Simulation summary

* Ru (space group P63/mmc), adsorbed atomic Br on the (0001) surface, unreconstructed, with the A step (close-packed, with a square microfacet), on the vicinal (01-19) surface with terraces 10.5 Å wide on average, between A and B steps in turn, one Br per 8.1 Å of step, with Br at the step, bonded to 2 Ru of the step's edge: RPBE on rescaled PBEsol geometries (remark: not checked against measurements) relative energy ΔE with respect to the most favorable terrace site -0.29 eV